First-principles data

r2SCAN+rVV10 gives the Na_i defect in ZnMg3Te4 (space group P-43m) a relaxation volume Ω_rel of an interstitial sodium atom of 21.7 Å³ and a change in total magnetic moment of the cell on adding one Na atom of 0.00 μB.

r2SCAN meta-GGA predicts that the Na_i defect in ZrGd2O5 (space group Cmcm) has a relaxation volume Ω_rel of an interstitial sodium atom of 4.4 Å³ and a change in total magnetic moment of the cell on adding one Na atom of 0.00 μB.